{"compound": "amorphous SiO2 surface with an OH density of 4.1 nm⁻²", "system": "reaction Mo(CO)6 → Mo(CO)5* + CO at a full inhibitor layer of 2,2,6,6-tetramethyl-3,5-heptanedione (enol) (bound by Hthd + OH* → C11H19O2* + H2O; 1.4 per nm²), less one molecule per cell,, in-plane cell area 1.45 nm², pressure of the gas 10 Pa", "method": "transition-state theory on rev-vdW-DF2//r2SCAN+rVV10", "remark": "not checked against measurements; from a constrained structure, not a true saddle; one patch of a glass that a learned potential made; the slab has a lower form; with estimated vibrations", "activation energy for reaction out of the adsorbed state from the Arrhenius equation at 250 °C [eV]": 1.40, "log10 k_fwd (k_fwd in s⁻¹, adsorbed reactant) at 250 °C": -1.4, "common logarithm of the rate coefficient for the reverse process (per second) at 250 °C": 5.9, "log10 of the reaction probability per impingement at T = 250 °C": -12.2}
{"compound": "amorphous Al2O3 with 7.2 OH per nm²", "system": "reaction O-H* + MoO2Cl2 → O-MoO2Cl* + HCl at a full inhibitor layer of butyl(dimethylamino)dimethylsilane (bound by SiMe2(nBu)(NMe2) + H* → SiC6H15* + C2H7N; 2.7 per nm²), 1.11 nm² cell, gas at 10 Pa", "method": "transition-state theory on HSE06-D3(BJ)//r2SCAN+rVV10", "remark": "not checked against measurements; one patch of a glass that a learned potential made; the slab has a lower form; with estimated vibrations", "activation energy for reaction out of the adsorbed state from the Arrhenius equation at 400 °C [eV]": 1.71, "log10 k_fwd (k_fwd in s⁻¹, adsorbed reactant) at 400 °C": -1.4, "common logarithm of the rate coefficient for the reverse process (per second) at 400 °C": 10.6, "log10 of the reaction probability per impingement at T = 400 °C": -14.8}
{"compound": "clean Ru(0001)", "system": "reaction Hf(NMe2)4 → Hf(NMe2)3* + NMe2* (Hf(NMe2)4 = tetrakis(dimethylamido)hafnium) at a full inhibitor layer of 1,2,4-triazole (bound by triazole → C2H3N3*; 3.8 per nm²), less one molecule per cell,, in-plane cell area 1.57 nm², pressure of the gas 10 Pa", "method": "transition-state theory on r2SCAN+rVV10", "remark": "not checked against measurements; from a constrained structure, not a true saddle; the inhibitors move aside, over an unknown barrier; the rate leaves out the wait in a deeper state, so may be far too fast; the top may be a constrained point on the way into the layer; with estimated vibrations", "activation energy for reaction out of the adsorbed state from the Arrhenius equation at 250 °C [eV]": 0.16, "base-10 logarithm of the Arrhenius A factor for reaction from the adsorbed precursor state in s⁻¹ at 250 °C": 12.1, "log10 k_fwd (k_fwd in s⁻¹, adsorbed reactant) at 250 °C": 10.5, "common logarithm of the rate coefficient for the reverse process (per second) at 250 °C": 2.9, "log10 of the one-way (forward) rate per site in s⁻¹ at 250 °C, with no reverse reaction": 4.0}
{"compound": "a-Si3N4 with an areal density of 4.3 per nm² for NH2 and 4.3 per nm² for NH", "system": "reaction N-H* + Ru(EtCp)2 → N-Ru(EtCp)* + EtCpH (Ru(EtCp)2 = bis(ethylcyclopentadienyl)ruthenium) at a full inhibitor layer of 1,2,4-triazole (bound by triazole + NH2* → C2H2N3* + NH3; 3.4 per nm²), less one molecule per cell,, in-plane cell area 1.16 nm², pressure of the gas 10 Pa", "method": "transition-state theory on rev-vdW-DF2//r2SCAN+rVV10", "remark": "not checked against measurements; its edge-sharing tetrahedra may be unusually reactive; one patch of a glass that a learned potential made; the slab has a lower form; with estimated vibrations", "activation energy for reaction out of the adsorbed state from the Arrhenius equation at 250 °C [eV]": 2.94, "log10 k_fwd (k_fwd in s⁻¹, adsorbed reactant) at 250 °C": -15.4, "common logarithm of the rate coefficient for the reverse process (per second) at 250 °C": 5.2, "activation energy from the local Arrhenius slope for gaseous product desorption at 250 °C [eV]": 0.66, "lg(k_des/s⁻¹) for gaseous product desorption, T = 250 °C": 12.0, "log10 of the reaction probability per impingement at T = 250 °C": -25.5}